gaseous AlMe2(iPr-amd)⁻, doublet, anion of: (N,N'-diisopropylacetamidinato)dimethylaluminium
functional: ωB97X-D3(BJ)
remark: the ion is at best metastable
stockholder (Hirshfeld) charge on Al: 0.46 e
q_Hirshfeld per Me ligand: -0.32 e
Hirshfeld charge on the N,N'-di(propan-2-yl)ethanimidamidato ligand: -0.82 e
Hirshfeld spin density on Al: 0.04
Hirshfeld spin population on each methyl ligand: 0
Hirshfeld spin population on the N,N'-diisopropylacetamidinato ligand: 0.95